Calculated properties

Crystal & System & Functional & Remark & QCC C_Q for Zn-67 [MHz] \\
\hline
a-InZnO (In:Zn = 1:1) & Zn atom (bonded to 4 O; 2.66 Å from the defect) at interstitial H (charge -1; as a hydroxyl; nearest metals Zn at 2.5 Å, Zn at 2.6 Å, Zn at 2.7 Å, In at 2.9 Å and Zn at 3.2 Å) & HSE06 on r2SCAN geometries & such values missed their lab check; a learned potential made the glass; it may ionize in a larger cell; metals trap two of the electrons, and in HSE06 such forms are almost never as stable as charge +1; the sign means little, as η is near 1 & 14.9 \\
a-GaZnO (Ga:Zn = 1:5) & Zn atom (bonded to 3 O; 2.99 Å from the defect) at an O vacancy with one H 2.8 Å away (charge -1; as H on metal; the missing O was bonded to 1 Ga and 2 Zn; the metals nearest to the vacant site are Zn at 1.5 Å, Ga at 1.6 Å, Zn at 1.9 Å, Zn at 3.2 Å and Zn at 3.5 Å) & HSE06 on r2SCAN geometries & such values missed their lab check; a learned potential made the glass; metals trap two of the electrons, and in HSE06 such forms are almost never as stable as charge +1 & 57.5 \\